Relaxed structures from a DFT study of Ti on In's site at the In core of the 90° Shockley partial in InP (F-43m)

They can include metastable forms and reference structures, such as a clean host or a free molecule. Learned potentials proposed many of the starting structures, and made any amorphous part.

The defect in the dipole's cell (In287P288Ti, charge -1), relaxed in r2SCAN:
576
Lattice="20.4103 -20.5032 0.021 22.9027 20.5032 -0.0398 0 0 16.707" pbc="T T T"
P 16.28 -14.091 0.012
In 18.699 -13.237 0.011
P 11.418 -10.666 0.024
P 18.674 -10.674 0.007
In 21.089 -9.821 0.004
P 21.134 -7.261 0.003
P 28.3 -7.269 0.001
In 8.952 -6.366 0.016
In 23.544 -6.399 0.001
In 30.7 -6.435 0.019
P 30.772 -3.874 0.004
P 37.688 -3.924 -0.003
P 8.853 -3.811 0.015
P 23.688 -3.838 -0.004
In 3.967 -2.977 0.009
In 1.129 0.429 0.007
In 8.213 0.407 0.025
P 36.878 2.935 -0.003
P 22.071 2.991 -0.011
P 15.008 3.108 -0.011
In 39.289 3.85 -0.023
In 17.382 3.904 -0.003
In 24.49 3.864 -0.014
P 17.446 6.447 0.006
P 24.601 6.42 -0.006
P 31.884 6.359 0.036
In 19.836 7.286 -0.004
In 27.023 7.265 -0.001
In 34.307 7.251 -0.005
P 12.651 9.786 -0.016
P 19.843 9.836 0.003
P 27.054 9.827 -0.006
In 15.043 10.629 0.029
In 22.239 10.696 -0.009
In 29.474 10.686 0.006
P 29.441 13.249 -0.014
P 22.185 13.252 -0.014
In 17.388 14.033 -0.006
In 24.589 14.107 -0.02
P 24.459 16.663 -0.035
In 19.634 17.497 -0.029
P 3.557 -0.437 0.062
In 31.873 3.775 0.103
P 15.004 13.175 0.08
In 14.563 0.592 0.202
In 33.172 -3.071 0.262
P 33.922 -0.617 0.874
In 12.073 0.595 1.462
P 35.999 -0.614 1.771
P 12.752 -3.717 1.927
In 12.672 -6.295 2.03
P 30.033 -0.496 2
In 25.376 0.444 1.992
In 40.854 0.446 2.049
P 11.428 3.034 2.015
In 6.762 3.895 2.033
In 9.071 7.277 2.029
P 22.853 20.06 2.046
P 17.626 -17.507 2.096
In 20.035 -16.648 2.099
P 19.913 -14.092 2.096
P 27.087 -14.061 2.067
In 15.029 -13.266 2.101
In 22.32 -13.24 2.093
P 15.036 -10.684 2.095
P 22.285 -10.682 2.09
P 29.451 -10.684 2.076
In 31.862 -9.901 2.087
In 10.215 -9.762 2.116
In 17.46 -9.813 2.093
In 24.685 -9.821 2.09
P 31.846 -7.364 2.089
P 24.718 -7.266 2.088
P 10.231 -7.175 2.103
P 17.509 -7.243 2.091
In 19.938 -6.398 2.091
In 27.119 -6.422 2.085
P 27.221 -3.865 2.076
P 5.226 -3.814 2.109
P 20.086 -3.837 2.091
In 36.514 -3.122 2.102
In 22.514 -2.965 2.078
In 29.619 -3.036 2.088
In 7.649 -2.914 2.141
In 15.277 -2.922 2.055
P 15.912 -0.439 2.128
P 22.931 -0.425 2.057
In 4.801 0.432 2.13
In 18.282 0.43 2.11
P 4.398 2.977 2.073
P 18.51 2.986 2.086
P 25.708 2.991 2.062
In 35.545 3.714 2.086
In 28.167 3.82 2.07
In 13.788 3.94 2.051
In 20.903 3.856 2.084
P 35.509 6.317 2.071
P 21.008 6.414 2.086
P 28.244 6.391 2.081
P 13.844 6.474 2.084
In 30.679 7.239 2.128
In 16.248 7.265 2.094
In 23.409 7.281 2.084
P 16.246 9.81 2.113
P 23.438 9.841 2.082
P 30.706 9.823 2.095
In 18.636 10.667 2.092
In 25.849 10.699 2.082
P 18.584 13.218 2.092
P 25.813 13.261 2.073
In 20.97 14.089 2.076
In 28.229 14.129 2.078
P 20.838 16.643 2.059
In 23.224 17.513 2.052
In 34.226 -6.531 2.213
P 7.257 -0.373 2.243
P 33.034 2.877 2.239
P 34.165 -3.998 2.382
In 32.355 0.396 2.633
P 12.322 -0.42 3.855
In 28.823 0.422 4.04
In 37.109 0.421 3.995
In 11.644 -2.884 4.087
P 26.431 -0.438 4.134
P 39.592 -0.437 4.078
P 14.925 2.975 4.126
P 7.879 3.103 4.144
In 39.288 3.838 4.138
In 10.27 3.936 4.114
P 10.26 6.477 4.121
P 24.438 16.65 4.144
In 19.641 17.528 4.139
P 21.231 -17.518 4.185
In 23.631 -16.661 4.186
P 16.278 -14.102 4.183
P 23.509 -14.106 4.181
In 25.905 -13.252 4.174
In 18.696 -13.24 4.181
P 11.42 -10.68 4.195
P 18.673 -10.677 4.178
P 25.856 -10.7 4.175
In 28.254 -9.875 4.169
In 13.832 -9.767 4.174
In 21.088 -9.826 4.178
P 21.133 -7.266 4.175
P 28.249 -7.333 4.173
P 13.859 -7.182 4.152
In 30.662 -6.591 4.183
In 16.308 -6.361 4.183
In 23.54 -6.4 4.172
In 9.03 -6.236 4.194
P 30.64 -4.07 4.159
P 37.704 -3.899 4.202
P 16.426 -3.798 4.188
P 23.676 -3.844 4.167
P 9.067 -3.631 4.199
In 3.938 -2.989 4.185
In 18.893 -2.963 4.179
In 26.084 -2.985 4.161
P 3.547 -0.445 4.171
P 19.359 -0.432 4.239
In 1.14 0.434 4.155
In 14.715 0.405 4.199
In 21.787 0.438 4.18
P 29.356 2.944 4.181
P 22.088 2.989 4.167
P 36.854 2.97 4.157
In 17.314 3.833 4.165
In 24.507 3.856 4.155
P 17.41 6.392 4.181
P 24.618 6.42 4.165
P 31.879 6.351 4.238
In 34.309 7.234 4.165
In 12.656 7.288 4.171
In 19.805 7.252 4.173
In 27.038 7.28 4.165
P 12.643 9.826 4.174
P 19.828 9.808 4.176
P 27.081 9.85 4.165
In 15.051 10.618 4.208
In 22.223 10.679 4.171
In 29.503 10.733 4.174
P 22.174 13.236 4.164
P 29.51 13.315 4.16
In 17.391 14.051 4.186
In 24.576 14.095 4.158
In 31.856 3.767 4.322
P 15.025 13.155 4.257
In 8.367 0.586 4.38
In 32.93 -3.115 4.461
P 32.246 -0.636 5.104
In 10.849 0.587 5.653
P 30.167 -0.636 5.95
P 36.13 -0.493 6.143
In 29.58 -3.128 6.233
In 40.835 0.432 6.163
P 11.437 3.035 6.178
In 13.825 3.856 6.231
In 28.132 3.852 6.244
P 13.838 6.412 6.242
In 9.07 7.273 6.223
P 25.802 13.242 6.244
In 28.216 14.105 6.241
P 20.836 16.653 6.231
In 23.224 17.524 6.232
P 22.868 20.075 6.205
P 17.605 -17.516 6.27
In 20.021 -16.659 6.272
P 19.903 -14.1 6.272
P 27.085 -14.068 6.277
In 15.07 -13.224 6.272
In 22.312 -13.25 6.27
P 15.052 -10.655 6.258
P 22.276 -10.69 6.268
P 29.452 -10.684 6.262
In 31.857 -9.881 6.29
In 10.217 -9.768 6.282
In 17.476 -9.808 6.267
In 24.676 -9.831 6.26
P 24.704 -7.277 6.263
P 31.845 -7.342 6.296
P 10.231 -7.181 6.278
P 17.523 -7.246 6.262
In 27.107 -6.452 6.263
In 19.948 -6.398 6.265
In 12.67 -6.3 6.264
P 27.185 -3.899 6.259
P 5.201 -3.845 6.264
P 20.094 -3.842 6.262
P 12.739 -3.717 6.268
In 22.519 -2.974 6.26
In 36.502 -3.037 6.272
In 7.612 -2.923 6.262
In 15.244 -2.912 6.302
P 6.993 -0.435 6.309
P 22.931 -0.435 6.275
In 4.626 0.424 6.298
In 18.119 0.435 6.31
In 25.343 0.458 6.253
P 4.385 2.982 6.261
P 18.485 2.98 6.258
P 25.689 3.002 6.255
In 20.891 3.841 6.251
In 35.636 3.839 6.281
In 6.759 3.885 6.26
P 21.001 6.402 6.259
P 28.234 6.414 6.261
P 35.556 6.403 6.256
In 16.232 7.247 6.27
In 23.405 7.267 6.251
In 30.667 7.264 6.304
P 16.242 9.795 6.294
P 23.434 9.827 6.256
P 30.701 9.84 6.269
In 18.634 10.652 6.265
In 25.845 10.682 6.252
P 18.591 13.203 6.264
In 20.97 14.096 6.25
In 34.236 -6.523 6.359
P 15.663 -0.377 6.42
P 33.217 2.937 6.417
P 34.185 -3.984 6.465
In 33.824 0.448 6.811
P 10.574 -0.441 8.027
In 29.117 0.429 8.181
In 37.353 0.395 8.189
In 28.277 -9.823 8.346
P 13.892 -7.23 8.329
P 23.688 -3.839 8.35
In 26.096 -2.962 8.342
In 11.267 -2.909 8.258
P 39.749 -0.45 8.291
P 26.626 -0.435 8.264
In 21.739 0.441 8.345
P 7.939 2.977 8.324
P 22.067 2.988 8.346
P 29.392 2.973 8.309
P 15.007 3.107 8.344
In 39.289 3.849 8.331
In 10.3 3.888 8.28
In 24.487 3.861 8.342
P 10.258 6.435 8.305
P 24.599 6.418 8.348
In 12.661 7.239 8.333
In 34.307 7.249 8.348
In 19.834 7.285 8.349
P 12.651 9.782 8.342
P 27.053 9.825 8.347
In 22.237 10.694 8.344
P 29.438 13.246 8.338
P 22.183 13.251 8.339
In 17.388 14.032 8.348
In 24.587 14.105 8.333
P 24.456 16.661 8.318
In 19.634 17.497 8.325
P 21.222 -17.519 8.364
In 23.619 -16.658 8.367
P 16.28 -14.092 8.365
P 23.512 -14.098 8.36
In 18.699 -13.237 8.363
In 25.897 -13.206 8.351
P 11.417 -10.668 8.377
P 18.673 -10.674 8.359
P 25.872 -10.657 8.351
In 13.842 -9.801 8.354
In 21.088 -9.822 8.357
P 21.133 -7.261 8.357
P 28.3 -7.27 8.353
In 8.949 -6.37 8.369
In 16.327 -6.383 8.357
In 23.544 -6.4 8.354
In 30.701 -6.435 8.372
P 30.773 -3.874 8.356
P 37.688 -3.925 8.35
P 8.848 -3.815 8.364
P 16.466 -3.826 8.361
In 3.964 -2.978 8.361
In 18.914 -2.98 8.358
P 3.546 -0.44 8.426
P 19.324 -0.442 8.372
In 1.121 0.429 8.365
In 8.187 0.402 8.381
P 36.878 2.935 8.351
In 17.381 3.904 8.353
P 17.444 6.446 8.358
P 31.883 6.358 8.389
In 27.021 7.263 8.353
P 19.842 9.835 8.356
In 15.042 10.628 8.382
In 29.472 10.683 8.36
P 15.004 13.174 8.433
In 31.873 3.775 8.456
In 33.173 -3.071 8.615
In 14.559 0.592 8.553
P 33.924 -0.617 9.228
In 12.069 0.589 9.809
P 36 -0.616 10.123
P 12.741 -3.727 10.28
In 25.377 0.443 10.347
P 19.913 -14.093 10.449
P 27.087 -14.067 10.424
In 22.319 -13.241 10.447
P 15.036 -10.687 10.449
P 22.285 -10.683 10.443
P 29.45 -10.683 10.431
In 31.861 -9.9 10.442
In 17.461 -9.821 10.45
In 24.685 -9.822 10.443
P 31.846 -7.364 10.443
P 24.719 -7.267 10.44
In 19.94 -6.402 10.447
In 27.119 -6.422 10.438
In 12.67 -6.303 10.385
P 27.223 -3.865 10.428
In 22.516 -2.969 10.435
In 29.62 -3.035 10.44
In 15.256 -2.904 10.43
P 30.036 -0.496 10.351
P 22.933 -0.428 10.416
In 40.851 0.445 10.405
P 4.4 2.977 10.429
P 11.43 3.029 10.372
P 18.502 2.985 10.442
P 25.707 2.99 10.416
In 35.544 3.713 10.439
In 28.166 3.819 10.423
In 6.767 3.888 10.39
In 13.796 3.922 10.42
In 20.896 3.852 10.44
P 35.508 6.316 10.424
P 21.005 6.41 10.44
P 28.243 6.389 10.434
P 13.847 6.458 10.443
In 9.069 7.279 10.385
In 16.247 7.263 10.447
In 23.406 7.279 10.438
P 23.436 9.838 10.436
P 30.704 9.82 10.448
In 18.634 10.665 10.445
In 25.847 10.697 10.435
P 18.583 13.216 10.446
P 25.811 13.258 10.426
In 20.969 14.088 10.43
In 28.227 14.125 10.43
P 20.837 16.642 10.413
In 23.224 17.512 10.406
P 22.849 20.059 10.406
P 17.624 -17.508 10.45
In 20.034 -16.648 10.453
In 15.028 -13.268 10.455
In 10.214 -9.766 10.47
P 17.513 -7.253 10.455
P 10.229 -7.18 10.455
P 5.22 -3.818 10.46
P 20.091 -3.842 10.453
In 36.515 -3.124 10.455
In 7.641 -2.919 10.487
In 4.795 0.431 10.49
In 18.221 0.432 10.488
In 30.678 7.237 10.481
P 16.245 9.807 10.466
In 34.226 -6.532 10.567
P 7.251 -0.378 10.604
P 15.819 -0.4 10.584
P 33.035 2.876 10.592
P 34.165 -3.999 10.735
In 32.358 0.395 10.987
P 12.425 -0.478 12.182
In 37.105 0.42 12.35
In 11.608 -2.905 12.434
P 39.588 -0.438 12.432
In 28.828 0.422 12.392
P 21.231 -17.518 12.539
In 23.631 -16.66 12.54
P 16.277 -14.103 12.537
P 23.508 -14.106 12.535
In 25.904 -13.253 12.527
In 18.696 -13.245 12.536
P 11.42 -10.681 12.549
P 18.675 -10.683 12.533
P 25.855 -10.701 12.529
In 28.252 -9.873 12.523
In 13.833 -9.769 12.527
In 21.089 -9.83 12.532
P 21.137 -7.271 12.529
P 28.249 -7.332 12.527
P 13.859 -7.184 12.506
In 30.662 -6.59 12.536
In 16.308 -6.36 12.539
In 23.543 -6.403 12.526
In 9.025 -6.248 12.547
P 30.64 -4.068 12.513
P 16.423 -3.798 12.545
P 23.681 -3.847 12.521
P 9.048 -3.643 12.549
In 3.939 -2.989 12.54
In 18.889 -2.961 12.533
In 26.088 -2.986 12.514
P 3.548 -0.446 12.532
P 26.437 -0.44 12.485
In 1.141 0.433 12.512
In 21.775 0.436 12.531
P 14.941 2.899 12.481
P 29.358 2.944 12.534
P 22.085 2.987 12.52
P 36.853 2.969 12.511
P 7.894 3.095 12.501
In 17.306 3.838 12.521
In 39.286 3.837 12.492
In 10.279 3.943 12.468
In 24.504 3.854 12.508
P 17.41 6.394 12.535
P 24.616 6.418 12.518
P 10.263 6.482 12.476
In 34.309 7.233 12.518
In 12.661 7.286 12.526
In 19.806 7.252 12.527
In 27.036 7.278 12.518
P 12.644 9.824 12.528
P 19.828 9.808 12.529
P 27.079 9.848 12.518
In 22.223 10.679 12.524
In 29.501 10.729 12.528
P 22.174 13.236 12.518
P 29.505 13.311 12.512
In 17.391 14.051 12.54
In 24.576 14.094 12.512
P 24.438 16.649 12.498
In 19.64 17.527 12.493
P 37.703 -3.9 12.556
P 19.345 -0.431 12.592
Ti 14.651 0.432 12.566
P 31.879 6.35 12.591
In 15.052 10.618 12.562
P 15.025 13.155 12.61
In 8.406 0.579 12.718
In 31.857 3.766 12.675
In 32.931 -3.115 12.814
P 32.246 -0.635 13.458
In 10.921 0.572 13.977
P 30.168 -0.635 14.304
P 36.128 -0.493 14.498
In 40.833 0.432 14.518
P 11.45 3.032 14.525
P 17.605 -17.517 14.624
In 20.02 -16.661 14.626
P 19.903 -14.102 14.627
P 27.087 -14.069 14.628
In 22.312 -13.25 14.624
In 15.07 -13.224 14.626
P 15.052 -10.655 14.612
P 22.277 -10.691 14.623
P 29.451 -10.682 14.615
In 31.856 -9.878 14.641
In 10.217 -9.768 14.636
In 17.477 -9.81 14.62
In 24.676 -9.831 14.614
P 17.527 -7.25 14.612
P 24.705 -7.277 14.617
P 31.845 -7.339 14.649
P 10.23 -7.181 14.632
In 27.108 -6.451 14.618
In 19.951 -6.4 14.616
In 12.669 -6.3 14.616
P 27.186 -3.899 14.614
P 5.203 -3.843 14.618
P 20.099 -3.845 14.609
P 12.727 -3.718 14.614
In 29.581 -3.127 14.587
In 22.522 -2.976 14.611
In 36.501 -3.037 14.627
In 7.614 -2.922 14.62
In 15.217 -2.867 14.624
P 22.941 -0.437 14.615
In 4.65 0.426 14.645
In 25.349 0.458 14.601
P 4.39 2.983 14.613
P 18.484 2.982 14.61
P 25.69 3.002 14.607
In 13.843 3.848 14.57
In 20.888 3.842 14.602
In 35.635 3.839 14.635
In 6.765 3.884 14.612
In 28.133 3.852 14.597
P 13.845 6.407 14.593
P 21.002 6.403 14.613
P 28.234 6.414 14.614
P 35.556 6.403 14.61
In 9.07 7.276 14.577
In 16.236 7.25 14.626
In 23.406 7.268 14.605
P 16.243 9.797 14.648
P 23.435 9.828 14.609
P 30.701 9.839 14.623
In 18.635 10.653 14.618
In 25.846 10.683 14.606
P 18.592 13.203 14.618
P 25.803 13.244 14.598
In 20.971 14.096 14.604
In 28.218 14.106 14.595
P 20.837 16.654 14.585
In 23.225 17.524 14.586
P 22.866 20.074 14.559
In 34.236 -6.522 14.713
P 7.027 -0.427 14.653
P 15.589 -0.306 14.703
In 18.08 0.438 14.651
In 30.667 7.264 14.657
P 34.185 -3.983 14.819
P 33.216 2.937 14.771
In 33.822 0.448 15.166
P 10.603 -0.433 16.365
In 29.117 0.429 16.535
In 37.351 0.395 16.545
In 11.271 -2.905 16.611
P 39.747 -0.451 16.645
P 26.626 -0.434 16.617
In 10.304 3.886 16.626
P 21.224 -17.519 16.716
In 23.62 -16.658 16.718
P 23.513 -14.098 16.713
In 25.897 -13.204 16.701
P 25.873 -10.655 16.704
In 13.843 -9.797 16.707
In 28.277 -9.822 16.701
P 13.893 -7.226 16.681
In 16.326 -6.37 16.694
P 16.463 -3.809 16.673
In 18.916 -2.973 16.697
In 26.096 -2.961 16.696
P 19.343 -0.44 16.687
In 21.752 0.443 16.679
P 7.942 2.981 16.677
P 29.392 2.973 16.663
P 10.261 6.435 16.654
In 12.662 7.244 16.68
